Relaxed structures from a DFT study of interstitial F at the As core of the 30° Shockley partial in GaAs (F-43m)

They can include metastable forms and reference structures, such as a clean host or a free molecule. Learned potentials proposed many of the starting structures, and made any amorphous part.

The defect in the dipole's cell (As288FGa288, charge -2, net moment 1 μB), relaxed in r2SCAN:
577
Lattice="21.4436 -19.6645 0.9696 20.3312 19.6645 -0.8532 0 0 16.0337" pbc="T T T"
As 12.495 9.408 -0.372
Ga 28.722 10.237 -0.272
As 17.172 6.112 -0.197
As 24.145 6.123 -0.153
Ga 19.495 6.929 -0.158
Ga 26.452 6.942 -0.202
As 19.487 9.387 -0.166
As 26.426 9.392 -0.2
Ga 14.829 10.214 -0.241
Ga 21.806 10.208 -0.154
As 14.861 12.676 -0.209
Ga 24.206 3.671 -0.103
As 21.822 12.665 -0.115
Ga 17.194 13.486 -0.132
Ga 24.138 13.491 -0.135
As 24.184 15.944 -0.057
As 17.262 15.942 -0.044
Ga 19.598 16.775 -0.014
Ga 26.857 -2.856 0.23
As 12.669 -0.533 0.154
As 31.645 -3.581 0.391
Ga 12.93 -2.927 0.364
Ga 10.702 -6.221 0.527
Ga 31.626 -6.063 0.488
As 8.388 -6.998 0.623
As 10.673 -3.811 0.561
Ga 6.167 -2.883 0.753
Ga 34.004 -2.807 0.86
As 6.3 -0.425 0.913
Ga 4.029 0.421 0.982
As 41.228 -0.426 1.1
Ga 38.941 0.409 1.162
As 4.242 2.879 1.207
As 34.166 -0.366 1.282
Ga 6.602 3.678 1.269
As 6.644 6.144 1.358
Ga 34.49 3.743 1.507
As 34.528 6.183 1.538
Ga 8.987 6.933 1.534
As 11.371 2.745 1.647
Ga 11.329 10.256 1.605
As 32.189 2.993 1.676
As 13.668 6.102 1.706
Ga 29.905 6.995 1.677
As 29.89 9.43 1.703
Ga 13.679 3.628 1.775
Ga 27.672 3.679 1.849
As 27.617 6.133 1.792
Ga 15.994 6.926 1.793
As 15.995 9.39 1.776
As 22.96 9.386 1.846
Ga 18.321 10.206 1.835
Ga 25.271 10.207 1.815
As 18.407 2.846 1.889
As 25.374 2.855 1.905
Ga 20.721 3.662 1.907
As 20.668 6.116 1.854
Ga 22.982 6.934 1.851
As 18.345 12.664 1.875
As 25.273 12.655 1.855
Ga 20.667 13.487 1.897
As 16.225 -0.431 2.045
As 23.21 -0.421 2.033
As 30.041 -0.406 1.951
Ga 18.528 0.394 2.025
Ga 25.51 0.403 2.001
As 20.724 15.943 1.983
Ga 23.046 16.78 1.968
Ga 11.542 0.286 2.137
As 18.736 -16.792 2.211
Ga 21.052 -15.963 2.177
As 21.037 -3.688 2.181
Ga 16.386 -2.878 2.208
Ga 23.347 -2.871 2.182
As 21.112 -13.506 2.252
Ga 16.501 -12.675 2.314
Ga 23.435 -12.688 2.258
As 16.504 -10.227 2.337
As 23.453 -10.229 2.286
Ga 18.812 -9.409 2.29
Ga 25.778 -9.414 2.326
As 18.789 -6.958 2.271
As 25.768 -6.955 2.3
Ga 21.098 -6.14 2.252
As 14.115 -3.746 2.334
As 28.05 -3.675 2.278
Ga 30.372 -2.818 2.316
Ga 14.161 -6.183 2.366
Ga 28.093 -6.131 2.37
Ga 32.171 0.653 2.377
As 30.449 -10.251 2.47
Ga 11.88 -9.455 2.465
As 11.87 -7.026 2.498
As 32.796 -6.93 2.528
Ga 9.553 -2.893 2.586
Ga 7.247 -6.184 2.65
As 7.266 -3.75 2.725
Ga 35.139 -6.15 2.753
As 35.196 -3.692 2.842
Ga 37.554 -2.892 2.939
Ga 7.493 0.378 2.93
As 2.852 -0.419 2.967
Ga 0.568 0.414 3.025
As 37.795 -0.439 3.15
Ga 35.512 0.363 3.247
As 9.632 -0.591 3.308
As 7.754 2.834 3.28
As 35.618 2.852 3.462
Ga 10.138 3.568 3.569
As 10.153 6.065 3.569
Ga 33.381 6.981 3.565
As 12.491 9.402 3.636
Ga 31.081 3.845 3.692
As 31.049 6.257 3.684
Ga 12.479 6.921 3.68
Ga 28.735 10.216 3.732
As 14.916 2.826 3.815
As 28.836 2.861 3.841
As 17.181 6.118 3.813
Ga 26.458 6.944 3.803
As 19.486 9.388 3.841
As 26.43 9.391 3.806
Ga 14.823 10.215 3.768
As 14.85 12.68 3.802
As 21.903 2.849 3.921
Ga 17.226 3.661 3.875
Ga 24.206 3.667 3.902
As 24.151 6.12 3.852
Ga 19.5 6.933 3.851
Ga 21.804 10.207 3.854
As 21.816 12.662 3.892
Ga 17.183 13.486 3.882
Ga 24.13 13.487 3.872
As 19.745 -0.422 4.031
As 26.622 -0.419 4.049
Ga 22.04 0.398 4.022
Ga 28.908 0.382 3.975
As 17.241 15.942 3.977
As 24.172 15.941 3.952
Ga 19.573 16.775 4
Ga 15.116 0.373 4.075
As 22.19 -16.786 4.174
Ga 17.581 -15.969 4.232
Ga 24.524 -15.959 4.185
As 17.575 -3.697 4.208
As 24.527 -3.689 4.211
Ga 19.87 -2.872 4.175
Ga 26.843 -2.862 4.245
As 12.849 -0.463 4.161
As 17.642 -13.511 4.301
As 24.589 -13.5 4.264
Ga 19.953 -12.688 4.264
Ga 26.925 -12.69 4.324
As 19.967 -10.231 4.291
As 26.952 -10.223 4.344
Ga 22.283 -9.412 4.286
As 22.265 -6.957 4.266
Ga 17.63 -6.147 4.278
Ga 24.584 -6.142 4.287
Ga 12.953 -2.907 4.332
As 13.052 -10.254 4.443
Ga 15.354 -9.429 4.359
Ga 29.286 -9.404 4.447
As 15.336 -6.988 4.351
As 29.298 -6.928 4.4
As 31.661 -3.579 4.396
Ga 10.721 -6.232 4.527
Ga 31.63 -6.063 4.493
As 10.694 -3.811 4.536
As 8.4 -7.012 4.627
Ga 6.152 -2.883 4.752
Ga 34.044 -2.845 4.854
As 6.255 -0.418 4.902
Ga 32.255 0.648 4.861
Ga 3.994 0.42 4.997
As 41.168 -0.424 5.131
Ga 38.879 0.409 5.204
As 4.229 2.879 5.216
As 34.38 -0.431 5.278
Ga 6.589 3.679 5.272
As 6.637 6.144 5.368
Ga 34.512 3.746 5.488
As 34.538 6.183 5.55
Ga 8.984 6.925 5.535
As 32.227 2.972 5.641
Ga 11.326 10.256 5.611
As 11.369 2.76 5.659
As 13.668 6.098 5.712
Ga 29.901 6.999 5.717
As 29.894 9.431 5.727
Ga 13.7 3.623 5.779
Ga 27.663 3.682 5.828
As 27.613 6.135 5.802
Ga 15.995 6.926 5.799
As 15.994 9.388 5.782
Ga 18.32 10.202 5.842
Ga 25.27 10.199 5.821
As 30.237 -0.348 5.945
As 18.432 2.852 5.897
As 25.367 2.855 5.914
Ga 20.737 3.669 5.916
As 20.677 6.121 5.861
Ga 22.988 6.934 5.857
As 22.96 9.385 5.853
As 25.264 12.645 5.86
As 18.343 12.659 5.881
Ga 20.664 13.483 5.905
Ga 18.618 0.402 6.035
Ga 25.472 0.402 6.038
As 20.714 15.938 5.986
Ga 23.03 16.778 5.971
As 16.35 -0.433 6.056
As 23.182 -0.423 6.06
Ga 11.619 0.324 6.125
As 18.717 -16.791 6.224
Ga 21.034 -15.96 6.188
As 21.038 -3.689 6.197
Ga 16.422 -2.884 6.211
Ga 23.345 -2.872 6.196
As 21.103 -13.503 6.261
Ga 16.509 -12.676 6.324
Ga 23.425 -12.679 6.267
As 23.45 -10.22 6.294
Ga 18.815 -9.409 6.304
Ga 25.775 -9.401 6.333
As 18.791 -6.958 6.288
As 25.773 -6.941 6.306
Ga 21.099 -6.141 6.266
As 14.144 -3.739 6.303
As 28.071 -3.651 6.281
Ga 30.399 -2.781 6.314
As 16.509 -10.23 6.356
Ga 14.178 -6.183 6.362
Ga 28.101 -6.112 6.373
As 30.448 -10.256 6.475
Ga 11.893 -9.483 6.467
As 11.897 -7.061 6.481
As 32.791 -6.93 6.538
Ga 7.237 -6.207 6.645
Ga 9.557 -3.058 6.58
As 7.237 -3.773 6.726
Ga 35.133 -6.148 6.773
As 35.18 -3.689 6.879
Ga 37.534 -2.88 6.962
As 2.823 -0.422 6.971
Ga 0.556 0.418 7.025
Ga 7.329 0.396 6.962
As 9.523 -0.657 7.117
As 37.716 -0.42 7.207
Ga 35.419 0.441 7.338
As 7.753 2.832 7.284
As 35.601 2.899 7.487
Ga 10.151 3.578 7.592
As 10.149 6.073 7.574
Ga 33.379 6.975 7.581
As 12.492 9.406 7.641
Ga 31.083 3.725 7.679
As 31.07 6.175 7.686
Ga 12.479 6.927 7.683
Ga 28.729 10.228 7.74
As 14.939 2.844 7.82
As 28.808 2.884 7.841
As 17.191 6.128 7.819
Ga 26.455 6.94 7.815
As 26.43 9.389 7.815
Ga 14.827 10.212 7.775
As 14.858 12.675 7.808
Ga 28.991 0.441 7.911
As 21.908 2.851 7.935
Ga 17.247 3.674 7.878
Ga 24.211 3.672 7.915
As 24.149 6.124 7.864
Ga 19.509 6.939 7.858
As 19.49 9.394 7.851
Ga 21.807 10.209 7.862
As 21.815 12.663 7.901
Ga 17.191 13.485 7.888
Ga 24.128 13.485 7.877
As 12.973 -0.468 8.046
As 26.689 -0.407 8.029
Ga 15.209 0.4 8.033
As 17.256 15.941 7.977
As 24.157 15.936 7.952
Ga 19.589 16.775 8.012
As 19.742 -0.419 8.077
Ga 22.032 0.399 8.057
As 22.181 -16.783 8.179
Ga 24.51 -15.951 8.187
As 17.573 -3.694 8.231
As 24.536 -3.681 8.221
Ga 19.87 -2.871 8.193
Ga 26.855 -2.854 8.248
Ga 17.582 -15.964 8.253
As 17.642 -13.507 8.318
As 24.583 -13.493 8.269
Ga 19.954 -12.686 8.278
Ga 26.915 -12.676 8.325
As 19.971 -10.229 8.305
As 26.947 -10.213 8.348
Ga 22.287 -9.41 8.299
As 22.271 -6.954 8.278
Ga 17.627 -6.146 8.295
Ga 24.59 -6.137 8.297
Ga 12.994 -2.919 8.299
Ga 15.346 -9.423 8.372
Ga 29.28 -9.392 8.445
As 15.327 -6.976 8.367
As 29.292 -6.92 8.404
As 31.645 -3.578 8.407
As 13.042 -10.25 8.469
Ga 10.744 -6.308 8.501
Ga 31.625 -6.06 8.502
As 10.766 -3.905 8.489
As 8.401 -7.006 8.625
Ga 6.123 -2.877 8.75
Ga 34.005 -2.806 8.878
As 6.188 -0.417 8.957
Ga 3.945 0.429 9
As 41.214 -0.427 9.148
Ga 38.931 0.408 9.196
As 4.216 2.885 9.213
As 34.169 -0.365 9.301
Ga 6.572 3.7 9.262
As 6.631 6.162 9.364
Ga 34.492 3.743 9.532
Ga 8.974 6.962 9.525
As 9.601 -0.62 9.627
As 34.53 6.183 9.57
Ga 11.329 10.262 9.616
As 11.412 2.802 9.66
As 32.19 2.994 9.696
As 13.685 6.132 9.714
Ga 29.908 7 9.696
As 29.894 9.437 9.723
Ga 13.718 3.669 9.774
As 27.62 6.137 9.812
Ga 16.011 6.943 9.806
As 16.003 9.403 9.793
Ga 25.277 10.211 9.828
As 18.426 2.856 9.909
As 25.375 2.858 9.925
Ga 20.735 3.67 9.926
Ga 27.673 3.681 9.868
As 20.677 6.124 9.872
Ga 22.989 6.94 9.868
As 22.966 9.393 9.862
Ga 18.329 10.214 9.852
As 18.35 12.671 9.893
As 25.279 12.661 9.862
Ga 20.673 13.491 9.917
As 30.041 -0.404 9.969
Ga 11.785 0.362 9.966
Ga 25.511 0.405 10.026
As 20.731 15.946 10.003
Ga 23.054 16.782 9.989
As 16.28 -0.417 10.101
As 23.211 -0.418 10.068
Ga 18.569 0.404 10.068
As 18.73 -16.792 10.233
Ga 21.043 -15.96 10.201
As 21.041 -3.686 10.21
Ga 16.407 -2.87 10.228
Ga 23.35 -2.87 10.207
As 21.109 -13.504 10.273
Ga 16.502 -12.674 10.338
Ga 23.43 -12.684 10.282
As 23.452 -10.226 10.306
Ga 18.814 -9.409 10.314
Ga 25.776 -9.409 10.346
As 18.792 -6.957 10.3
As 25.767 -6.952 10.319
Ga 21.101 -6.139 10.276
As 14.121 -3.707 10.326
As 28.05 -3.673 10.295
Ga 30.372 -2.817 10.333
As 16.506 -10.226 10.366
Ga 14.163 -6.156 10.374
Ga 28.092 -6.129 10.386
Ga 9.576 -2.972 10.401
Ga 32.171 0.653 10.394
As 30.444 -10.231 10.472
Ga 11.883 -9.444 10.494
As 11.873 -7.009 10.525
As 32.796 -6.925 10.542
Ga 7.254 -6.183 10.646
As 7.273 -3.744 10.697
Ga 35.14 -6.147 10.77
Ga 7.659 0.442 10.845
As 35.196 -3.69 10.861
Ga 37.555 -2.892 10.962
As 2.867 -0.419 11.019
Ga 0.578 0.415 11.071
As 37.792 -0.44 11.181
As 7.784 2.886 11.238
Ga 35.51 0.362 11.273
As 35.62 2.849 11.485
As 10.152 6.141 11.55
Ga 10.145 3.672 11.553
Ga 33.378 6.999 11.591
As 12.499 9.423 11.65
Ga 31.082 3.85 11.71
As 31.049 6.264 11.704
Ga 12.49 6.948 11.688
Ga 28.74 10.239 11.748
As 14.919 2.865 11.825
As 17.187 6.13 11.829
Ga 26.461 6.955 11.822
As 26.436 9.405 11.823
Ga 14.831 10.227 11.785
As 14.856 12.689 11.819
As 21.904 2.853 11.944
As 28.838 2.864 11.86
Ga 17.239 3.674 11.89
Ga 24.207 3.672 11.923
As 24.155 6.127 11.871
Ga 19.507 6.941 11.868
As 19.495 9.397 11.859
Ga 21.814 10.217 11.871
As 21.835 12.674 11.909
Ga 17.191 13.491 11.901
Ga 24.153 13.502 11.887
Ga 28.911 0.384 11.994
As 17.251 15.946 11.997
As 24.218 15.958 11.959
Ga 19.585 16.775 12.023
As 12.775 -0.43 12.075
As 19.734 -0.417 12.084
As 26.626 -0.419 12.07
Ga 15.062 0.423 12.066
Ga 22.033 0.401 12.059
As 22.194 -16.785 12.194
Ga 24.529 -15.961 12.205
As 17.563 -3.688 12.241
As 24.53 -3.689 12.233
Ga 19.862 -2.869 12.202
F 9.606 0.545 12.169
Ga 17.582 -15.969 12.256
As 17.645 -13.511 12.323
As 24.592 -13.501 12.285
Ga 19.955 -12.688 12.287
Ga 26.927 -12.689 12.343
As 19.97 -10.231 12.313
Ga 22.286 -9.413 12.308
As 22.268 -6.958 12.288
Ga 17.623 -6.139 12.302
Ga 24.587 -6.142 12.309
Ga 12.933 -2.878 12.314
Ga 26.846 -2.863 12.265
As 26.953 -10.222 12.362
Ga 15.347 -9.406 12.379
As 15.32 -6.96 12.374
As 29.299 -6.926 12.416
As 31.66 -3.579 12.412
As 13.045 -10.229 12.479
Ga 29.287 -9.401 12.463
Ga 10.688 -6.129 12.51
Ga 31.631 -6.063 12.51
As 10.643 -3.666 12.494
As 8.397 -6.981 12.637
Ga 6.215 -2.868 12.756
Ga 34.042 -2.846 12.871
As 6.495 -0.416 12.885
Ga 32.253 0.649 12.879
Ga 4.16 0.402 12.986
As 41.18 -0.425 13.165
Ga 38.887 0.41 13.231
As 4.267 2.869 13.221
As 34.375 -0.433 13.299
Ga 6.621 3.665 13.277
Ga 10.992 0.519 13.44
As 6.655 6.136 13.378
Ga 34.511 3.749 13.505
As 11.343 2.923 13.614
As 34.538 6.187 13.566
Ga 8.993 6.937 13.551
Ga 11.33 10.26 13.63
As 32.227 2.973 13.657
As 13.67 6.123 13.726
Ga 29.902 7.014 13.734
As 29.889 9.45 13.745
Ga 13.701 3.654 13.788
Ga 27.665 3.688 13.845
As 27.615 6.143 13.82
Ga 15.999 6.937 13.816
As 16 9.398 13.799
Ga 25.28 10.219 13.84
As 18.413 2.852 13.919
As 25.368 2.858 13.933
Ga 20.726 3.666 13.936
As 20.674 6.122 13.88
Ga 22.988 6.94 13.875
As 22.968 9.395 13.871
Ga 18.328 10.209 13.86
As 18.356 12.666 13.898
As 25.288 12.671 13.879
Ga 20.679 13.49 13.921
As 30.239 -0.35 13.963
As 20.746 15.946 14.002
Ga 23.073 16.784 13.985
As 16.223 -0.421 14.087
As 23.185 -0.423 14.083
Ga 18.529 0.4 14.061
Ga 25.474 0.404 14.058
As 18.725 -16.791 14.243
Ga 21.045 -15.963 14.21
As 21.035 -3.689 14.217
Ga 16.367 -2.874 14.227
Ga 23.343 -2.873 14.215
As 21.11 -13.506 14.281
Ga 16.507 -12.669 14.34
Ga 23.433 -12.684 14.289
As 23.456 -10.225 14.314
Ga 18.814 -9.407 14.321
As 18.787 -6.956 14.305
As 25.777 -6.946 14.326
Ga 21.097 -6.141 14.284
As 14.075 -3.691 14.339
As 28.074 -3.655 14.3
Ga 30.401 -2.782 14.332
As 16.507 -10.222 14.369
Ga 25.782 -9.406 14.354
Ga 14.145 -6.137 14.377
Ga 28.105 -6.117 14.393
As 30.451 -10.248 14.493
Ga 11.869 -9.406 14.482
As 11.844 -6.961 14.5
As 32.793 -6.927 14.556
Ga 9.605 -2.881 14.613
Ga 7.264 -6.16 14.671
As 7.299 -3.716 14.748
Ga 35.135 -6.146 14.79
As 35.182 -3.688 14.895
Ga 37.536 -2.88 14.978
As 2.925 -0.416 14.962
Ga 0.626 0.414 15.028
Ga 7.585 0.37 15.022
As 9.864 -0.55 15.234
As 37.711 -0.421 15.223
As 7.778 2.835 15.305
Ga 35.416 0.441 15.354
As 35.603 2.898 15.5
Ga 10.144 3.595 15.618
As 10.155 6.086 15.598
Ga 33.373 6.989 15.585
Ga 31.082 3.728 15.694
As 31.068 6.179 15.699
Ga 12.483 6.93 15.708
As 14.881 2.822 15.837
Ga 28.994 0.442 15.927
As 28.809 2.885 15.856
Ga 17.205 3.649 15.898
As 26.694 -0.408 16.044
As 21.9 2.849 15.952
As 19.711 -0.422 16.076
Ga 14.971 0.358 16.055
Ga 22.01 0.397 16.065
As 22.209 -16.787 16.194
Ga 24.544 -15.967 16.203
As 17.548 -3.69 16.236
As 24.538 -3.684 16.236
Ga 19.849 -2.873 16.203
Ga 17.584 -15.963 16.267
As 17.643 -13.506 16.33
As 24.599 -13.506 16.285
Ga 19.956 -12.686 16.293
Ga 26.934 -12.694 16.344
As 19.972 -10.23 16.318
Ga 22.288 -9.411 16.314
As 22.272 -6.955 16.292
Ga 17.613 -6.141 16.305
Ga 24.592 -6.139 16.313
As 26.955 -10.227 16.368
Ga 15.339 -9.413 16.38
As 15.31 -6.966 16.37
As 29.296 -6.929 16.427
As 13.032 -10.23 16.464
Ga 29.287 -9.404 16.472
